1. Sr2GaSbO6 (P21/c): r2SCAN V/N 12.2 Å3/atom
2. Ag5S2F (Cm): r2SCAN V/N 17.8 Å3/atom
3. Sc2NBr2 (P-3m1): r2SCAN+rVV10 V/N 18.9 Å3/atom
4. Nd3InS6 (Pnnm): r2SCAN V/N 23.1 Å3/atom